We ran r2SCAN+rVV10 on orthorhombic Cs$_2$RbAl$_2$AsSe$_3$ (Pmn2$_1$, no. 31) and found that its heat of formation is -1.09 eV atom⁻¹.
We ran HSE06 hybrid DFT on trigonal MgTiV$_4$O$_9$ (P$\bar{3}$, no. 147) (remark: the magnetic order is undecided) and found that its largest local moment is 1.51 μ_B, its magnetization is 0.00 T and its energy gain of the FM state over the most stable alternative spin configuration is -12 meV per magnetic atom.
We ran r2SCAN meta-GGA on Cs2Ba4Sc20Hf2Ge6N17 (I4/mmm) and found that its modulus of elasticity in shear is 42 GPa and its modulus of elasticity in tension is 100 GPa.
We ran r2SCAN+U on monoclinic YCuO$_3$ (C2, no. 5) (remark: the magnetic order is undecided) and found that its largest local moment is 0.30 μ_B, its magnetization is 0.02 T and its abs(P(E$_F$)) is 54 %.
When orthorhombic magnesium metasilicate (Pbcn, no. 60) is calculated with r2SCAN meta-GGA, the modulus of elasticity in shear is 70 GPa and the modulus of elasticity in tension is 174 GPa. When MgSiO3 (Pbcn) is measured, the shear modulus is 63 GPa (protoenstatite, 298 K, isotropic average). When MgSiO3 (phase not stated) is measured, the Young's modulus is 90 GPa (ceramic).
We ran r2SCAN+U on rhombohedral molybdenum(VI) oxide (R3c, no. 161) and found that its heat of formation is -1.90 eV atom⁻¹. When MoO3 (MoO3 type, Pnma) is measured, the formation enthalpy is -745.6 kJ/mol (298 K).
When Sr4ZrTi3O12 (Pmmm) is calculated with r2SCANh, the mean atomic volume is 12.4 A^3/atom.
We ran HSE06 hybrid DFT on hexagonal Zn$_2$FeInO$_5$ (P6$_3$/mmc, no. 194) and found that its calculated lowest direct bandgap is 3.18 eV, its crystallographic density D$_x$ is 5.91 g/cc and its formation energy with respect to competing phases is 11 meV/atom.
When triclinic Mg$_{11}$Be$_{12}$Al$_3$Si$_{23}$P$_{47}$ (P1, no. 1) is calculated with LAK, the heat of formation is -0.42 eV atom⁻¹.
When tetragonal KMo$_{14}$Se$_4$ (P4/mmm, no. 123) is calculated with r2SCAN meta-GGA, the calculated E$_g$ is 0.00 eV.
We ran HSE06 hybrid DFT on monoclinic Be$_2$GeSiAs$_4$ (C2, no. 5) and found that its calculated lowest direct bandgap is 1.68 eV.
We ran the study of adsorption in HSE06+D4 (starting from r2SCAN's structures) on a (001) slab of monoclinic AuHf$_{30}$SbC$_{15}$TeBr$_{28}$ (Cm, no. 8) and found that its E$_{ads}$ of OH (HSE06+D4) is -0.23 eV.
We ran r2SCAN+rVV10 on monoclinic KVN$_2$ (C2/c, no. 15) and found that its modulus of elasticity in shear is 19 GPa and its modulus of elasticity in tension is 50 GPa.
When tetragonal SrAgSF (P4/nmm, no. 129) is calculated with r2SCAN+rVV10, the crystallographic density D$_x$ is 5.53 g/cc, the formation energy with respect to competing phases is -28 meV/atom and the cohesive energy (E$_{coh}$) is 4.57 eV atom⁻¹.
When orthorhombic Lu$_3$Bi$_5$O$_{12}$ (P2$_1$2$_1$2$_1$, no. 19) is calculated with r2SCAN+U, the crystallographic density D$_x$ is 9.25 g/cc and the formation energy with respect to competing phases is 45 meV/atom.
We ran r2SCAN meta-GGA on Hf2WSi2 (P4/mbm) and found that its mean atomic volume is 16.5 A^3/atom.